Computed values

We ran r²SCAN molecular dynamics on the recoil ejection of MoS from the surface of S-modified Mo(110) (4.8 S nm⁻² added to the bare surface) (11.47 eV outward recoil normal to the surface applied to all of MoS including shared ligands, one trajectory, 10 Mo-Mo, 1 Mo-S, 2 S-Mo bonds to the surface, Mo 1.74 Å below the highest atom, A = 0.84 nm², T = 0 K) and found that its magnetic moment summed over the atomic spheres of the MoS at 13.99 fs is 0.00 μ_B, its magnetic moment summed over the atomic spheres of the MoS at 27.81 fs is 0.00 μ_B, its magnetic moment summed over the atomic spheres of the MoS at 42.6 fs is 0.00 μ_B, its magnetic moment summed over the atomic spheres of the MoS at 59.45 fs is 1.83 μ_B, its magnetic moment summed over the atomic spheres of the MoS at 79.73 fs is 2.60 μ_B and its magnetic moment summed over the atomic spheres of the MoS at 105.84 fs is 2.67 μ_B.